Calculated properties

Task: estimate the rev-vdW-DF2 result for the band of the symmetric Si-C stretch of CH3 bonded to Si (mixed with the motion of the slab's own bonds; one mode per cell) at the reacting site before the step O-H* + O-SiMe2(NMe2)* → (O)2SiMe2* + HNMe2 (earlier: SiMe2(NMe2)2 binds at O-H and loses NMe2 as HNMe2) on amorphous SiO2 with 4.1 OH per nm² (1.5 nm² cell) (remark: such values missed their lab check in r2SCAN+rVV10; one small patch, and a learned potential made the glass; less sure, as it couples to atoms that were held).
Answer: ω_harm 697 1/cm

Task: estimate the transition-state theory on r2SCAN+rVV10 result for the reaction [C2H3O2]* + WF6 → F* + [C2H3O2]WF5* at a full inhibitor layer of acetic acid (bound by AcOH + OH* → C2H3O2* + H2O; 5.4 per nm²), less one molecule per cell, on amorphous Al2O3 film surface with an areal OH density of 7.2/nm² (10 Pa gas pressure, 1.11 nm² cell) (remark: not checked against measurements; one patch of a glass that a learned potential made; the reference layer relaxed to a lower form; the slab has a lower form; with estimated vibrations).
Answer: log10 of the prefactor of the reaction from the adsorbed state in s⁻¹ at 400 °C 11.0 and log k (base 10, k in s⁻¹) for the surface reaction from the adsorbed state at 400 °C 6.1

Q: What does transition-state theory on ωB97M-V//r2SCAN+rVV10 give for the etch step (*Si)GeH2(OH) + HF(g) → *SiH + GeH2F(OH)(g) (HF breaking the last Ge-Si back bond) on Si(111) capped by a monolayer of H, one on each topmost Si (1.15 nm² supercell) (remark: r2SCAN+rVV10 missed its lab check on barriers)?
A: The log10 r (r in s⁻¹ per free site) from the gas phase at 1 Torr, 25 °C is -23.9, the log10 r (r in s⁻¹ per free site) from the gas phase at 1 Torr, 250 °C is -12.5, the log10 r (r in s⁻¹ per free site) from the gas phase at 1 Torr, 600 °C is -6.3, the log10 of the first-order rate constant in s⁻¹ for reaction of the adsorbed reactant at 25 °C is -21.8, the log10 of the first-order rate constant in s⁻¹ for reaction of the adsorbed reactant at 250 °C is -7.1 and the log10 of the first-order rate constant in s⁻¹ for reaction of the adsorbed reactant at 600 °C is 0.8.

Task: estimate the r2SCAN+rVV10 result for the reaction Si-CH3 + HCl → Si-Cl + CH4 of one molecule with one Si-CH3 bond in methyl-terminated OSG (SiCOH) with Me/Si ≈ 0.67 (Si27C18O45H54 cell) (product configuration for scission of one 1.84 Å bond selected as typical, originally with 3 O and 1 C on the attacked Si and 3 H and 1 Si on the outgoing C, whose other bonds lay at 111°, 111° and 111° to it) (remark: the glass is a bond-switching model).
Answer: Bader atomic charge Q of the attacked silicon centre 3.20 e and Bader charge on the Cl atom of the molecule -0.77 e

Q: What does r2SCAN+rVV10 on rescaled r2SCAN geometries give for F trapped at a vacancy of Ta in TaSi2 [P6222] (F next to 2 Si, including the vacancy's formation, F taken from F2 gas, removed Ta referred to the pure element) (remark: not checked against measurements)?
A: The energy of solution ΔE_sol (ZPE not included) is 1.90 eV and the impurity solution energy after r2SCAN zero-point correction is 1.92 eV.

Q: What does RPBE//rev-vdW-DF2 give for the elementary step CHC* → CH* + C* on CoSi2(110) with mixed Co/Si termination?
A: The forward barrier E_a,fwd, referenced to the adsorbed reactant is 1.79 eV.

Q: What does HSE06 hybrid DFT give for Li in an interstitial position in romarchite (SnO) (remark: a lower state may be missing; this method missed its lab check)?
A: The highest stable charge state is 1 e and the lowest stable charge state is 0.00 e.

Q: What does LAK on r2SCAN geometries give for an O atom (bonded to 2 In and 1 Ga at 1.80 to 2.15 Å) in a-In–Ga–Zn–O with cation ratio In:Ga:Zn = 1:2:1 (defect-free quenched configuration #1) (remark: such values missed their lab check; a learned potential made the glass)?
A: The nuclear quadrupole coupling constant C_Q of ¹⁷O is 5.08 MHz.